With revPBE+D3(BJ), we obtain for InGaSTe in Pmn2_1, No. 31 a hole mass (harmonic mean over directions) of 0.369 m_e.
Calculations on MgZn3S2Te2 in P3m1, No. 156 with PBE+D3(BJ) yield a hole mass (harmonic mean over directions) of 0.274 m_e, a shear modulus (Hill average) of 19.49 GPa, a Young's modulus (Hill average) of 52.21 GPa, an elastic constant C11 of 82.84 GPa and an elastic constant C12 of 45.15 GPa.
Calculations on InGaPAs in P-4m2, No. 115 (ε_biax = +1.5% in the (001) plane) with DFT (LDA) (remark: doubtful: the gap is so narrow that the bands may be inverted) yield a hole mass (harmonic mean over directions) of 0.060 m_e.
With vdW-DF-cx, we obtain for CsRbGe2Br6 in P4/mmm, No. 123 (lattice parameters set to CsRbSn2Br6 values) a hole mass (harmonic mean over directions) of 0.183 m_e.